Simulation summary

Q: What does r2SCAN molecular dynamics give for one impact of a neutral 50 eV Ar atom on amorphous SiO2 with a free OH surface concentration of 1.4 × 10¹⁴ cm⁻² (incident at 75° from the normal, on a line that passes 1.57 Å from O 0.6 Å below the top and 1.87 Å from O 0.4 Å below the top, slab at 0 K, depths below the host's highest atom, negative above it) (remark: one trajectory, not a mean; a learned potential made the glass)?
A: The kinetic energy of the substrate at t = 23.7 fs is 1.44 eV, the kinetic energy of the substrate at t = 26.4 fs is 2.78 eV, the kinetic energy of the substrate at t = 40.4 fs is 4.29 eV, the kinetic energy of the substrate at t = 54.6 fs is 4.66 eV, the kinetic energy of the substrate at t = 64 fs is 4.60 eV and the kinetic energy of the substrate at t = 78.1 fs is 5.21 eV.

Q: What does r2SCAN+rVV10//rev-vdW-DF2 give for the reaction HCl* → Cl* + H* on Si-terminated CoSi2(111) precovered with 2.0 Co(Cp) per nm² (lateral cell area: 1.49 nm²) (remark: not checked against measurements)?
A: The ΔE_rxn (species adsorbed separately) is -1.18 eV.

Q: What does PBE0-D3(BJ)//ωB97X-D3(BJ) give for the gas-phase abstraction Ru(C2H5)Cp(CO)2 + CH3 → Ru(C2H4)Cp(CO)2 + CH4 (remark: the same calculation in ωB97M-V missed its lab check on transition metals' reaction enthalpies)?
A: The ΔHr(T = 298 K) is -58.7 kJ/mol.

Q: What does r2SCAN give for a pair made of H at an interstitial site and H at an interstitial site in alpha-alumina (charge 0, Ci symmetry, atom: the other of the defect's two H, with 1 H as neighbours)?
A: The Einstein wavenumber ν̃_E in the stiffest direction with the remaining atoms held fixed is 3443 cm⁻¹, the single-atom vibrational frequency along the axis of intermediate stiffness with all other atoms frozen is 1231 cm⁻¹ and the Einstein-oscillator wavenumber ν̃_E for one atom vibrating along its axis of smallest force constant in an otherwise rigid lattice is 792 cm⁻¹.

Q: What does optB88-vdW//rev-vdW-DF2 give for the reaction SiF* + H* → HF* + Si* on Si-terminated PtSi(011) (axes b < a < c) (remark: the same calculation in rev-vdW-DF2 missed its lab check)?
A: The activation energy relative to the separately adsorbed reactants is 2.08 eV.

Q: What does LDA give for polar orthorhombic (Pca2_1) ZrO2, Y on 6.25% of cation sites, Sc on 6.25% of cation sites, compensating O vacancies on 3.12% of O sites (fully relaxed (zero stress), one Zr28Y2Sc2O62 SQS realization, single ferroelectric domain, Voigt axes 1 ∥ long lattice vector and 3 ∥ P counted from fluorite) (remark: not checked against measurements; a more distorted form of the stress-free polar phase is lower)?
A: The piezoelectric coefficient d33 is -3.3 pm/V, the piezoelectric coefficient d31 is 10.5 pm/V, the piezoelectric coefficient d32 is -7.2 pm/V, the piezoelectric coefficient d15 is 3.1 pm/V, the piezoelectric coefficient d24 is 15.2 pm/V and the effective piezoelectric coefficient d33,f of a clamped film along c is -2.39 pm/V.

Task: estimate the transition-state theory on optB88-vdW//r2SCAN+rVV10 result for the reaction [S]* + AlMe3 → Me* + [S]AlMe2* (AlMe3 = trimethylaluminium) at a full inhibitor layer of butanethiol (bound by BuSH → C4H9* + S* + ½ H2; 2.7 per nm²) on W(110) (clean surface) (1.48 nm² surface unit cell, gas-phase pressure of 10 Pa) (remark: not checked against measurements; with estimated vibrations).
Answer: log10 of the rate constant from the adsorbed state in s⁻¹ at 250 °C 1.7

Q: What does r2SCAN-D4/SMD//B3LYP-D4 give for the hydrolytic cleavage of the Si–F bond in Si(OH)2F-F in liquid water (associative reaction in pure water with 3 more waters included explicitly) (remark: this method missed its lab check)?
A: The Gibbs free energy of the reactant complex relative to the separated reactants at 25 °C is -0.7 kJ/mol, the free energy of the Si–O bond-forming transition state TS1 relative to the isolated reactants at 25 °C is 22.6 kJ/mol, the relative free energy ΔG of the adduct IM1 at 25 °C (separated reactants taken as zero) is 11.0 kJ/mol, the Gibbs energy ΔG of transition state 2 (transfer of hydrogen) relative to the infinitely separated reactants at 25 °C is 15.7 kJ/mol, the G_rel of intermediate 2 (adduct, 25 °C, reference: reactants at infinite separation) is 16.8 kJ/mol and the Gibbs free energy of the third transition state (Si–F cleavage with 2 H transfers) relative to the separated reactants at 25 °C is 37.1 kJ/mol.

Q: What does LAK on r2SCAN geometries give for a Zn atom (neighbours O at 1.88, 1.91, 1.92 and 2.07 Å; nearest metal Zn at 2.89 Å; 2.64 Å from the defect) at an O vacancy (charge +1; the missing O was bonded to 1 In, 1 Ga and 2 Zn; nearest metals In at 1.7 Å, Ga at 2.0 Å, Zn at 2.3 Å, Zn at 2.6 Å and Ga at 3.5 Å) in a-InGaZnO4 model prepared by cooling at 3 K/ps (remark: not checked against measurements; a learned potential made the glass; the isotropic part lacks core polarization; this form is never the stable one in HSE06)?
A: The Fermi contact term a_iso for ⁶⁷Zn is -8.0 MHz, the ⁶⁷Zn HFC tensor principal value of least magnitude is -7.0 MHz, the intermediate-magnitude principal value of the ⁶⁷Zn hyperfine tensor is -7.6 MHz and the ⁶⁷Zn HFC tensor principal value of greatest magnitude is -9.4 MHz.

Task: estimate the HSE06 result for an O atom (bonded to 3 Hf at 2.03 to 2.16 Å; 7.2 Å into the amorphous HfO2 from the interface) in a stack of Si(001)–HfO2 interface (remark: one small model of the interface).
Answer: ground-state IAO charge of O -0.75 e

Task: estimate the PBE0-D3(BJ)//ωB97X-D3(BJ) result for the gas-phase DEA pathway from Ge(NH2)4 to the fragment anion NH2⁻ and its neutral counterpart Ge(NH2)3 (remark: not checked against measurements).
Answer: thermochemical threshold Eth(0 K) 3.07 eV

Q: What does r2SCAN give for cubic Ge (germanium) in Fd-3m, #227 (under (111)[11-2] shear, all other stress components relaxed)?
A: The interatomic distance of the Ge-Ge neighbours stretched most by the load at 17.5% strain in shear is 2.503 angstrom, the interatomic distance of the Ge-Ge neighbours stretched most by the load at 21% strain in shear is 2.509 angstrom, the interatomic distance of the Ge-Ge neighbours stretched most by the load at 24.5% strain in shear is 2.516 angstrom, the interatomic distance of the Ge-Ge neighbours stretched most by the load at 28% strain in shear is 2.523 angstrom, the interatomic distance of the Ge-Ge neighbours stretched most by the load at 31.5% strain in shear is 2.531 angstrom and the interatomic distance of the Ge-Ge neighbours stretched most by the load at 35% strain in shear is 2.540 angstrom.

Task: estimate the HSE06 on r2SCAN geometries result for heavily boron-doped SiGe (F-43m, 1.5×10²¹ dopant atoms/cm³ on 6.25% of the germanium sites) (long-range-ordered alloy, regularly spaced neutral dopants, constrained to the pristine r2SCAN cell, no SO coupling) (remark: not checked against measurements).
Answer: scattering potential of the dopant for valence band holes (product of cell volume and r.m.s. matrix element, wave vector change 0.80 Å⁻¹, 0.36 eV from the band edge) 31 eV Å³

Q: What does r2SCAN+rVV10 give for the 180° domain wall on (31-40) in wurtzite GaP (an IDB* with a kink every 3½ cells, whose step moves those kinks, at -3% biaxial strain across the polar axis)?
A: The average length of the bonds formed by Ga within a ferroelectric domain is 2.318 angstrom, the lav(Ga), domain wall is 2.307 angstrom and the mean bond length lav of Ga at the top of the barrier to domain-wall motion is 2.304 angstrom.

Task: estimate the r2SCAN result for an O atom (bonded to 3 In; to 4 In without the defect; 2.56 Å from the defect) at an O vacancy holding one H (charge -1; as H on metal; the missing O was bonded to 3 In and 1 Ga; nearest metals In at 2.2 Å, In at 2.2 Å, Ga at 2.6 Å, In at 2.9 Å and In at 3.0 Å) in amorphous In-Ga-Zn oxide (In:Ga:Zn = 4:1:1) (remark: not checked against measurements; a learned potential made the glass; metals trap two of the electrons, and in HSE06 such forms are almost never as stable as charge +1; includes a lasting rearrangement of the glass; without the cell's charged background, about 0.2 eV higher per unit of positive charge; with the core hole its sign may differ).
Answer: O 1s BE shift (initial state only) vs. mean O BE of the defect-free film 0.56 eV and defect-induced initial-state shift in the O 1s binding energy of the same atom -0.06 eV

Task: estimate the scalar-relativistic LDA result for an isolated pair of neutral Si and Sr atoms (lowest electronic state found, relative to the separate atoms) (remark: not checked against measurements).
Answer: interaction energy at a separation of 0.2 Å 9947.4 eV, interaction energy at a separation of 0.25 Å 6138.3 eV, interaction energy at a separation of 0.3 Å 3992.9 eV, interaction energy at a separation of 0.35 Å 2736.0 eV, interaction energy at a separation of 0.4 Å 1963.3 eV and interaction energy at a separation of 0.45 Å 1454.1 eV